DFT results

- Sc₂Te₃ (space group R3̄c, No. 167): PET-OMAD-S (machine-learned potential) compression modulus 46 GPa
- Sc₂Co₃Ga (space group R3̄m, No. 166), at 5 GPa: optPBE-vdW (remark: without LO-TO splitting) highest optical phonon frequency at Γ 358 cm-1